Calculations on Fe_{Nb} in Nb with GGA-PBEsol (remark: this method makes the host too soft in shear; this method missed its lab check) yield a slope of the defect formation energy versus biaxial strain in the (110) plane (tensile positive) of 45 meV/% and a ∂E_form/∂ε for [100] uniaxial loading with free lateral relaxation, tensile strain positive of 28 meV/%.